First-principles data

hexagonal TaSTe (space group P6̄m2) / r²SCAN+rVV10 / volume 23.1 Å³/atom
monoclinic ZrSnSi₂O₈ (space group Pm) / DFT-r2SCAN / volume 10.1 Å³/atom
orthorhombic MnFe₂Co₂Ni₇ (space group Amm2), -1.2% biaxial strain parallel to (001) / MEAM (force field) / volume 11.1 Å³/atom
tetragonal Pb₂TiSnO₆ (space group P4mm), +3.6% biaxial strain parallel to (110) / MACE-MPA-0 (machine-learned potential) / volume 14.3 Å³/atom